Computed values

| Crystal | Theory | Electronic DOS in a window of about ±0.2 eV centered on the Fermi energy [states/eV per atom] |
|---|---|---|
| oP10-CrB4 | r²SCAN | 0.076 |